Simulation summary

At the vdW-DF-C09 level, fluorite-type AuGa2 (+3% isotropic strain within the (001) plane) (remark: doubtful) shows a strain-induced change in total energy of 6.365 meV atom⁻¹. According to r2SCAN, rhombohedral Al4C3 (uniaxial strain ε = +0.8% along [0001]) has a strain-induced change in total energy of 0.846 meV atom⁻¹ and a longitudinal stress in uniaxial tension (+) or compression (−) of 2.981 GPa.